Calculated properties

monoclinic HfO2, F_i–Ba_Hf center, lowest-energy configuration for each charge state | DFT-r2SCAN (remark: not checked against measurements) | relaxation volume (charge -3, Fermi level at the valence band top): 27.3 Å³ | relaxation volume (charge -3, Fermi level at the conduction band bottom): 24.7 Å³ | slope of the formation energy with tensile biaxial strain in the (001) plane (charge -3, Fermi level at the valence band top): -380 meV/% | slope of the formation energy with tensile strain under uniaxial stress along [100] (charge -3, Fermi level at the valence band top): -222 meV/%